Crystal; Space group; Case; Method; Result
Mg3RhPd2Ga3; P-62m; Cu substituting for Mg, 1 in 9; PBEsol+DMFT; "largest lasting moment of a d shell in the paramagnet 0.080 μB; largest instantaneous moment of a d shell 1.130 μB"
Mn6N; C2/m; neutral N interstitial, 28-atom cell; LDA; density of states within about 0.4 eV of the Fermi level 1.190 states/eV per atom